Calculated properties

1. TiCrAlC (P-3m1, #164), (10-10) surface plane, 12.8 Å film: PBEsol (remark: doubtful) work function 3.5 eV
2. Ag, (001) surface plane, 8.0 Å film: PBE (remark: doubtful: it includes the strain energy of another functional's geometry) surface energy 0.8 J/m² [expt.: Ag (Fm-3m): mean surface energy = 1.14 J/m²]